Computed values

* vacant O site near the interface of amorphous Al2O3 on bixbyite-phase In2O3(001), 3-coordinated site (all Al) in amorphous Al2O3, 1.9 Å away from interface 2: DFT-HSE06 (remark: one site in one model; one charge is only metastable; this method missed its lab check) ε(+1/0) relative to the valence band maximum of bixbyite In2O3 3.82 eV, transition level below conduction band of bixbyite In2O3 (+1/0) -1.22 eV, trap energy ET − EV for the +1/0 transition, with respect to the a-Al2O3 valence band 3.44 eV, energy from the +1/0 transition level up to the amorphous Al2O3 CBM 2.00 eV